{"compound": "orthorhombic AlYC", "space_group": "Cmcm, no. 63", "system": "(111) slab", "method": "r²SCAN", "surface energy σ [J m⁻²]": 0.9}
{"compound": "rhombohedral Al3Fe8", "space_group": "R-3m, no. 166", "method": "r²SCAN", "calculated density [g/cm³]": 6.58, "decomposition energy ΔEd (compound minus competing phases) [meV atom⁻¹]": 25, "cohesive energy per atom [eV per atom]": 4.55, "DOS at the Fermi level [per eV per atom]": 0.72}
{"compound": "Li3YAs2", "space_group": "P-3m1", "method": "r²SCAN", "volume [Å³/atom]": 17}
{"compound": "monoclinic Zn2TeO5", "space_group": "P21, no. 4", "method": "r²SCAN", "volume [Å³/atom]": 11}
{"compound": "triclinic CuZn2As2O8", "space_group": "P-1, no. 2", "method": "Boltzmann equation in the hybrid HSE06", "remark": "without scattering by spins", "ratio of κL along the most conductive direction to that along the least conductive at 300 K (Boltzmann transport, HSE06)": 2.20, "LTC in the most thermally resistive direction at 300 K from the phonon Boltzmann equation at the HSE06 level [W m⁻¹ K⁻¹]": 3.32, "mean phonon thermal conductivity at 300 K from Boltzmann transport with the HSE06 hybrid functional [W m⁻¹ K⁻¹]": 5.52}
{"compound": "cubic NiSrO3", "method": "r²SCAN", "calculated density [g/cm³]": 5.89, "decomposition energy ΔEd (compound minus competing phases) [meV atom⁻¹]": 211, "cohesive energy per atom [eV per atom]": 4.74, "DOS at the Fermi level [per eV per atom]": 0.84}
{"compound": "orthorhombic In4Rh2Sc5", "space_group": "Pbam, no. 55", "method": "Meep, on r2SCAN", "extinction ratio of the wire-grid polariser at a wavelength of 365 nm [dB]": 27.1, "TM transmittance of the wire-grid polarizer at 365 nm [%]": 65}
{"compound": "rhombohedral CrMn2SbO6", "space_group": "R3, no. 146", "system": "temperature: 300", "method": "r²SCAN", "four-phonon contribution to the total scattering rate of heat-carrying phonons at 300 K (BTE, r2SCAN) [%]": 8.3, "Λ at κ_cum/κL = 0.5 (r2SCAN phonon BTE, 300 K) [nm]": 65.9}
{"compound": "rhombohedral MoF3", "space_group": "R-3c, no. 167", "method": "Boltzmann equation in r2SCAN+U", "remark": "without scattering by spins", "ratio of the largest to the smallest principal lattice thermal conductivity at 300 K in r2SCAN with a Hubbard U correction": 1.74, "lattice thermal conductivity along the least conductive direction at 300 K (r2SCAN+U) [W m⁻¹ K⁻¹]": 7.32, "orientation-averaged phonon thermal conductivity at T = 300 K from r²SCAN+U Boltzmann transport calculations [W m⁻¹ K⁻¹]": 9.14}
{"compound": "rhombohedral NiZn2SeO6", "space_group": "R3, no. 146", "system": "temperature: 300, grain: 20", "method": "HSE", "remark": "without scattering by spins", "κph at 300 K along the most thermally conductive direction, from the BTE at the HSE06 level [W m⁻¹ K⁻¹]": 5.61, "directionally averaged lattice thermal conductivity κL of the isotopically pure crystal at 300 K from the HSE06 phonon BTE [W m⁻¹ K⁻¹]": 4.97, "a-axis lattice thermal conductivity at 300 K (BTE, HSE06) [W m⁻¹ K⁻¹]": 5.61, "κL along b at 300 K (BTE, HSE06) [W m⁻¹ K⁻¹]": 5.61, "HSE06 lattice thermal conductivity κ_lat in the c direction at 300 K from the phonon Boltzmann equation [W m⁻¹ K⁻¹]": 3.54}
{"compound": "orthorhombic HgAg2GeSe4", "space_group": "Pmn21, no. 31", "method": "HSE", "theoretical smallest direct gap [eV]": 0.59, "calculated density [g/cm³]": 6.24, "decomposition energy ΔEd (compound minus competing phases) [meV atom⁻¹]": -14}
{"compound": "MgGa2PbAs4", "space_group": "I-42m", "system": "(211) surface", "method": "r2SCAN+rVV10", "surface energy σ [J m⁻²]": 0.8}
{"compound": "BaGeS3", "space_group": "P21/c", "method": "r²SCAN", "BTE-calculated LTC along the a axis at 300 K using r2SCAN [W m⁻¹ K⁻¹]": 0.53, "b-axis κl at T = 300 K obtained by solving the BTE with the r²SCAN functional [W m⁻¹ K⁻¹]": 0.53, "c-axis phonon thermal conductivity κph at T = 300 K (Boltzmann transport equation, r²SCAN meta-GGA) [W m⁻¹ K⁻¹]": 0.48, "Λ at κ_cum/κL = 0.5 (r2SCAN phonon BTE, 300 K) [nm]": 20.3, "isotopically pure average lattice thermal conductivity at 300 K (r2SCAN, BTE) [W m⁻¹ K⁻¹]": 0.51, "four-phonon contribution to the total scattering rate of heat-carrying phonons at 300 K (BTE, r2SCAN) [%]": 19.7}
{"compound": "orthorhombic Y4SrBaO8", "space_group": "Pmc21, no. 26", "method": "r²SCAN", "ε∞ (r2SCAN)": 3.93}
{"compound": "Tl3SiTe3", "space_group": "P-1", "method": "r²SCAN", "net magnetization [μB per atom]": 0.0}
{"compound": "tetragonal PdLi2F6", "space_group": "P42/mnm, no. 136", "method": "r2SCAN0", "theoretical energy band gap [eV]": 5.6}
{"compound": "NdCoGa5", "space_group": "P4/mmm", "method": "phonons alone in r2SCAN, at 300 K", "electronic mean free path ℓ at T = 300 K from r²SCAN, with any spin–orbit coupling correction included [nm]": 10.7, "ρph(300 K) [μΩ-cm]": 16.72}
{"compound": "orthorhombic PdS2", "method": "Boltzmann equation in r2SCAN+rVV10", "r2SCAN BTE coherent share of κ_lat at 300 K [%]": 0.26, "maximum-to-minimum directional phonon thermal conductivity ratio at 300 K from vdW-corrected r²SCAN": 11.6, "smallest principal value of the lattice thermal conductivity tensor at 300 K from the Boltzmann transport equation with r²SCAN [W m⁻¹ K⁻¹]": 2.96, "mode-averaged phonon linewidth normalized by frequency at 300 K in r2SCAN with van der Waals corrections [%]": 0.6, "directionally averaged lattice thermal conductivity κL at 300 K from the r2SCAN phonon BTE [W m⁻¹ K⁻¹]": 22.51}
{"compound": "LiIr3", "space_group": "Imm2", "method": "r²SCAN", "calculated density [g/cm³]": 17.82, "decomposition energy ΔEd (compound minus competing phases) [meV atom⁻¹]": -44, "cohesive energy per atom [eV per atom]": 5.92, "DOS at the Fermi level [per eV per atom]": 0.66}
{"compound": "tetragonal Sn2Mg5Ba", "space_group": "P4/mmm, no. 123", "method": "r²SCAN", "ΔEf [eV per atom]": -0.2}
{"compound": "monoclinic SnSeS", "space_group": "P21/c, no. 14", "system": "temperature: 300, mass of: Sn, mass: 72.6", "method": "Boltzmann equation in r2SCAN+rVV10, with Sn's mass set to 72.6", "off-diagonal share of the phonon thermal conductivity at 300 K from r2SCAN Boltzmann transport with one atomic species assigned a different mass [%]": 5.51, "relative weight of four-phonon processes in the scattering of heat-conducting phonons at 300 K after changing the mass of one atomic species (r2SCAN Boltzmann transport) [%]": 17.3, "mean free path above which phonons carry half of the heat at 300 K (Boltzmann transport equation, r²SCAN, altered mass for one element) [nm]": 17.2, "κL along a at 300 K (BTE, r2SCAN, one element's mass modified) [W m⁻¹ K⁻¹]": 0.83, "κL along b at 300 K (r2SCAN, phonon BTE, modified mass for one element) [W m⁻¹ K⁻¹]": 1.17, "κL along c at 300 K (r2SCAN BTE, mass of one atomic species changed) [W m⁻¹ K⁻¹]": 1.97}
{"compound": "InAs2Se6", "space_group": "C2/c", "system": "(11-1) surface", "method": "r2SCAN+rVV10", "surface energy σ [J m⁻²]": 0.2}
{"compound": "Ag2GeS3", "space_group": "Cmc21", "method": "phonons at Γ and the response to a field (r2SCAN+rVV10)", "static permittivity entered in the AMSET transport calculation": 10.2, "ħω_po [meV]": 27}
{"compound": "rhombohedral ZrPdF6", "space_group": "R-3, no. 148", "method": "r2SCANh", "maximum magnetic moment on an individual atom [Bohr magnetons]": 1.50, "μ_0M_s [T]": 0.00, "energy by which FM order is favored over the best competing order [meV per magnetic atom]": -5}